{"compound": "MgCu₂O₃", "space_group": "Pmmn, no. 59", "system": "(0 1 0) slab, 14.0 Å film", "method": "LDA+U", "electronic DOS in a window of about ±0.2 eV centered on the Fermi energy [states/eV per atom]": 0.472}